First-principles data

Compound, Symmetry, System, Method, Remark, Result
hexagonal Hf, P6₃/mmc, hafnium vacancy at the (0001) I2 stacking fault, DFT-r2SCAN, not checked against measurements; the reference site may not be converged, "E_seg at the site nearest the fault plane, negative for binding -0.004 eV; segregation energy at the lowest-energy site near the fault (negative = bound) -0.029 eV"
bare α-Al2O3(0001), -, "C atom (in C3H5O2; bonded to 2 O and C) of reacted EtCOOH (split into C3H5O2 (on Al) and H (on O)), coverage 0.73 per nm²", PBEsol ΔSCF on r2SCAN+rVV10 geometries, "other products may be lower; less sure, as electrons probably drifted into a level that the hole pulls down", "C 1s binding energy (referenced to the vacuum level of the adsorbate-free surface, calibrated to one measured line) 293.66 eV"